{"formula": "Ti₂₀PtCu₁₆P₂₄Te₈(0001)", "sg": "P-3m1, no. 164", "xc": "r²SCAN", "r2SCAN-calculated energy of nondissociative adsorption of H₂O [eV]": -0.39}
{"formula": "Ti₂₅N₂₆(0001)", "sg": "R-3m, no. 166", "xc": "r²SCAN", "r2SCAN-calculated energy of nondissociative adsorption of H₂O [eV]": -0.13}